Computed values

At the r2SCAN level, Fe2BaO2S2 (#53) shows a calculated minimum direct energy gap of 1.82 eV. At the r2SCAN level, MnNi2Ge (#139) shows a modulus of rigidity of 62 GPa and an elastic modulus of 164 GPa. At the r2SCAN+U level, CsCr2F5 (C2/m) shows a density ρ of 4.06 g/cm3 and an energy relative to competing phases of 56 meV atom⁻¹. According to r2SCAN, NbZrN (#129) has a net spin moment of 0.00 Bohr magnetons per atom.